the aqueous oxidation of the Si-Si bond of Si(SiH3)2(OH)-SiH3 (a cluster model of silicon) by Br2, 3 further explicit waters, etchant at 1 mol/L, one-step oxidation
functional: ωB97M-V/C-PCM//B3LYP-D4
remark: this method missed its lab check
Gibbs energy of activation at 25 °C taken as the largest increase from the reactants or any preceding minimum: 79.4 kJ/mol
log10(k_Eyring/s⁻¹) per bond at 25 °C with 1 mol/L etchant: -1.1